crystal & case & method & remark & ideal coercive field from the steepest point of the switching energy profile, forward [MV/cm] & E_c,int from the path's maximum slope, backward direction [MV/cm] \\
\hline
polar orthorhombic (Pca21) ZrO2 with Y on 6.25% of the cation sites and Nb on 6.25% of the cation sites & stress-free, one quasi-random Zr28Y2Nb2O64 cell, uniform polarization reversal with the polar and spacer layers swapping roles & DFT-PBEsol & the same calculation in r2SCAN+rVV10 missed its lab check; real films switch at far lower fields & 8.5 & 9.8 \\